Calculated properties

SnAu2Sb2 (space group R-3m) | DFT-HSE06 | DOS near EF (about ±0.4 eV): 0.426 states/eV per atom
Al2Au5 (space group P-1), Sn dopant on an Al site (Sn_Al), substitution level 1/8 | vdW-DF | DOS near EF (about ±0.4 eV): 0.258 states/eV per atom
Ru3NbTaTi (space group P4mm), Zr dopant on a Ta site (Zr_Ta), substitution level 1/4 | DFT-PBEsol | DOS near EF (about ±0.4 eV): 0.805 states/eV per atom
Cu13Pd3 (space group Amm2), neutral B in an interstitial position (B_i), supercell size: 32 atoms | DFT-r2SCAN | DOS near EF (about ±0.4 eV): 0.278 states/eV per atom
NiAl (nickel monoaluminide) (space group I41/amd), Cu dopant on a Ni site (Cu_Ni), substitution level 1/18 | r²SCAN+rVV10+SOC | DOS near EF (about ±0.4 eV): 0.245 states/eV per atom
FeRuP2 (space group C2) | DFT (LDA) | DOS near EF (about ±0.4 eV): 0.596 states/eV per atom
Cu8Au7V (space group Fmmm), small pair separation | DFT-HSE06 | DOS near EF (about ±0.4 eV): 0.272 states/eV per atom
Al4Au2YSi (space group P4/nmm), Cu dopant on an Au site (Cu_Au) (5-fold site), substitution level 1/8 | r²SCAN-L | DOS near EF (about ±0.4 eV): 0.218 states/eV per atom
NiPdSb (space group F-43m), Pb dopant on a Sb site (Pb_Sb), substitution level 1/8 | BEEF-vdW | DOS near EF (about ±0.4 eV): 0.741 states/eV per atom
C15 Cr2Nb, Sb dopant on a Nb site (Sb_Nb), substitution level 1/8 | MS1 | DOS near EF (about ±0.4 eV): 0.862 states/eV per atom
NbMoSe3Te (space group P-3m1) | HISS | DOS near EF (about ±0.4 eV): 0.328 states/eV per atom
Bi2GaLa (space group P6/mmm), Sb dopant on a Bi site (Sb_Bi) (next to 4 Bi and 4 La), substitution level 1/24 | DFT-r2SCAN | DOS near EF (about ±0.4 eV): 0.283 states/eV per atom
MnTlCs2Cl6 (space group Fm-3m), neutral Mn monovacancy (V_Mn), supercell size: 40 atoms | DFT-r2SCAN | DOS near EF (about ±0.4 eV): 0.028 states/eV per atom | DOS spin polarization near EF: 57.68 % | net spin magnetic moment per cell: 15 Bohr magnetons | largest local magnetic moment (spin contribution): 4.410 Bohr magnetons
Bi3Sc6TeS2 (space group C2/m) | DFT-PBEsol | DOS near EF (about ±0.4 eV): 0.548 states/eV per atom | VRH shear modulus G: 41.21 GPa | VRH Young's modulus: 104.8 GPa | highest Γ-point phonon frequency of the simulation cell: 287.1 1/cm | energy relative to the composition-weighted average of Sc2BiTe and Sc2BiS in their R-3m forms: 21.63 meV/atom | Poisson's ratio (Voigt–Reuss–Hill average): 0.272
Zr2Ta2MoC5 (space group Cm) | vdW-DF | DOS near EF (about ±0.4 eV): 0.315 states/eV per atom
Al5Co2Ta (space group P2/m) | DFT-r2SCAN | DOS near EF (about ±0.4 eV): 0.534 states/eV per atom
HfZrCu6 (space group Pmm2), neutral Cu vacancy (site 4 of 4), 32-atom cell | DFT-HSE06 | DOS near EF (about ±0.4 eV): 0.413 states/eV per atom
Al3ZnCa3Ge2 (space group P-62m), neutral Zn antisite on the Ge site (Zn_Ge), supercell size: 27 atoms | OFR2 | DOS near EF (about ±0.4 eV): 0.322 states/eV per atom
CuLa2Si (space group R3m), neutral interstitial Si (Si_i), supercell size: 32 atoms | HISS | DOS near EF (about ±0.4 eV): 0.522 states/eV per atom
CuSnZnMnSe4 (space group C2) | DFT-r2SCAN | DOS near EF (about ±0.4 eV): 0.195 states/eV per atom | DOS spin polarization near EF: -10.55 % | largest local magnetic moment (spin contribution): 4.211 Bohr magnetons
Ga3AuTi4 (space group P4/mmm), In dopant on a Ga site (In_Ga) (site 2 of 2), substitution level 1/12 | DFT-PBEsol | DOS near EF (about ±0.4 eV): 0.798 states/eV per atom
Ir5Ta4 (space group I4/mmm), Pd dopant on an Ir site (Pd_Ir) (next to 6 Ir and 6 Ta), substitution level 1/15 | DFT-r2SCAN | DOS near EF (about ±0.4 eV): 0.648 states/eV per atom
InAg2Sr5 (space group Fmmm), Ba dopant on a Sr site (Ba_Sr) (9-fold site), substitution level 1/20 | DFT-r2SCAN | DOS near EF (about ±0.4 eV): 0.744 states/eV per atom
VNb2Hf2C5 (space group R3m), Mo dopant on a vanadium site (Mo_V), substitution level 1/4 | r²SCAN+SOC | DOS near EF (about ±0.4 eV): 0.297 states/eV per atom
MoIr4Cu3Al4 (space group C2) | vdW-DF | DOS near EF (about ±0.4 eV): 0.492 states/eV per atom
infinite-layer CuSrO2, Ir dopant on a Sr site (Ir_Sr), substitution level 1/8 | DFT (LDA) | DOS near EF (about ±0.4 eV): 0.160 states/eV per atom
Nb2C (diniobium carbide) (space group P-3m1), Zr dopant on a Nb site (Zr_Nb), substitution level 1/18 | DFT-r2SCAN | DOS near EF (about ±0.4 eV): 0.453 states/eV per atom
MoHfN2 (space group P312), W dopant on a Mo site (W_Mo) (site 1 of 3), substitution level 1/9 | HSE12s | DOS near EF (about ±0.4 eV): 0.264 states/eV per atom
CoTi (space group Pm-3m), Pb dopant on a Ti site (Pb_Ti), substitution level 1/16 | mBEEF | DOS near EF (about ±0.4 eV): 0.569 states/eV per atom | DOS spin polarization near EF: 57.97 % | net spin magnetic moment per cell: 14.89 Bohr magnetons | largest local magnetic moment (spin contribution): 1.373 Bohr magnetons
TiV2 (space group Fd-3m), Nb substituting for Ti, 1 in 8 | MVS | DOS near EF (about ±0.4 eV): 2.101 states/eV per atom
AgPt9V2 (space group P4/mmm) | mBEEF | DOS near EF (about ±0.4 eV): 0.881 states/eV per atom | DOS spin polarization near EF: 27.32 % | largest local magnetic moment (spin contribution): 1.507 Bohr magnetons
Mg2Rh5AlB2 (space group P4/mbm), Ni substituting for Rh (4-fold site), 5% Ni | DFT-r2SCAN | DOS near EF (about ±0.4 eV): 0.262 states/eV per atom